First-principles data

- BiGe2SbTe5(010) surface (#8), 9.3 Å thick: hybrid DFT (HSE06) (remark: doubtful: the k-mesh, or the interpolation on it, may be too coarse) ionization energy 5.02 eV